DFT-PBEsol predicts that interstitial Zn in wurtzite AlN (space group P63mc) (charge +2) has a shortest Zn–N interatomic distance of 1.88 angstrom, a spring constant for stretching between zinc and the closest nitrogen atom of 12.4 eV/Å², a Zn–N distance (2nd to 3rd nearest N atoms) of 2.20 angstrom, a k_stretch(Zn–N) for the 2nd–3rd closest N atoms to Zn of 0.9 eV/Å², a d(Zn–N) for the 4th–5th nearest N atoms of 2.25 angstrom and a k_stretch(Zn–N) for the 4th–5th nearest N of 0.3 eV/Å².